Simulation summary

## α-CaF2, Y–vacancy complex (Y_{Ca}–V_{Ca}), charge -1, atom: F with 3 Ca at 2.25 Å, 2.6 Å from the defect
r²SCAN ΔSCF results
remark: such values missed their lab check, which had only other elements
F 1s BE shift vs. pristine crystal: -1.22 eV
initial-state contribution to the F 1s core-level shift relative to the perfect crystal: -1.26 eV
screening contribution to the F 1s binding-energy shift with respect to the pristine crystal: 0.04 eV

## InGaZnO4 in P2/m, Au on the Ga site, Ga and Zn ordered in rows, charge -1, spin 1/2, about Cs symmetry, nucleus: O with 1 Ga at 1.91 Å, 2 Zn at 2.03 Å and 1 Au at 2.14 Å, 2.14 Å from the atom with the most spin
HSE06 results
atomic p spin population ρp (PAW sphere): 0.095 electrons

## Al2O3 on Si(001), Si atom (bonded to 1 H at 1.67 Å and 4 Si at 2.35 to 2.53 Å; bonded to the added H; 8.4 Å into the Si from the interface) at interstitial H (charge -1; 7.4 Å into the Si from the interface) in a stack
HSE06 results
remark: one small model of the interface
q_IAO(Si) in the ground state: 0.08 e

## hexagonal La2O3 in P-3m1, F–Zr complex (F_{O}–Zr_{La}), charge +1, spin 1/2, on the O site with 6 La at a mean 2.73 Å, about C1 symmetry, nucleus: La with 7 O at 2.37 to 2.97 Å, 3.57 Å from the atom with the most spin
r²SCAN on HSE06 geometries results
remark: hardly checked against measurements for such a metal; the isotropic part lacks core polarization
¹³⁹La isotropic hyperfine coupling constant: -6.26 MHz
¹³⁹La dipolar hyperfine term A_dip (A∥ = A_iso + 2A_dip): 4.81 MHz

## low-cristobalite SiO2(101) (single-silanol coverage: 4.9 nm⁻²), band of the O-H stretch of OH bonded to Si and Zr (one mode per cell) at the reacting site before the step Zr-O-H* + Hf(NMe2)4 → Zr-O-Hf(NMe2)3* + HNMe2 (earlier: ZrCl4 binds at O-H and loses Cl as HCl, then H2O replaces the grafted group's Cl with OH, releasing HCl (three times)), slab model with a cell area of 1.6 nm²
r²SCAN+rVV10 results
remark: such values missed their lab check in r2SCAN+rVV10
harmonic frequency: 3702 1/cm
anharmonic frequency (Morse estimate): 3511 1/cm
harmonic frequency of the deuterated isotopologue (D replacing H): 2694 1/cm

## Si2CN4 in Aea2, Rh on the C site
r²SCAN results
remark: this charge state isn't settled
Rh–N nearest-neighbour bond length for charge 0: 1.73 Å
displacement of Rh from the lattice site in charge state 0: 1.05 Å
Rh–N nearest-neighbour bond length for charge -1: 1.77 Å
displacement of Rh from the lattice site in charge state -1: 1.27 Å

## α-Al2O3 in R-3c, C–C complex (C_{Al}–C_{Al}), charge +4, Ci symmetry, local vibrational mode: the highest of 6, shared by the defect's C and C
PBEsol at r²SCAN's lattice results
remark: its lab check passed, but had no case like this
harmonic vibrational frequency: 1482 1/cm

## baddeleyite-type HfO2, Ti–Li complex (Ti_{Hf}–Li_{i}), net spin moment: 1 μB for charge +2, 0 μB for charge +1
HSE06 results
remark: the same atoms are lower as another defect; such values missed their lab check
effective phonon frequency ħΩ for charge state +2 in the +2/+1 configuration coordinate diagram: 29 meV
Franck–Condon shift dFC in charge state +1, from the geometry of charge state +2: 1.25 eV
Huang–Rhys factor S for relaxation in charge state +1 from the geometry of charge state +2: 35
effective phonon frequency ħΩ for charge state +1 in the +2/+1 configuration coordinate diagram: 31 meV
photoluminescence linewidth at 0 K for recombination of a conduction-band electron with the defect in charge state +2: 0.54 eV